Calculated properties

- Zn6Hg2S6TeSe (space group Imm2), +1.6% biaxial strain in the (001) plane: DFT (PBEsol) hole mass (harmonic mean over directions) 0.230 m_e, energy relative to the unstrained cell 2.319 meV/atom, mean in-plane stress, positive in tension 1.101 GPa
- NaAgMnTe2 (space group Cm), at 1.5 GPa: r2SCAN meta-GGA longest distance from Mn to its first shell of neighbours 3.116 Å, change in volume -4.570 %
- tetragonal In5GeS4 (space group I4/m): DFT (PBEsol) formation energy -0.4 eV/atom
- rhombohedral CaY3Ga8 (space group R3m): r2SCAN meta-GGA density of states within about 0.4 eV of the Fermi level 0.432 states/eV per atom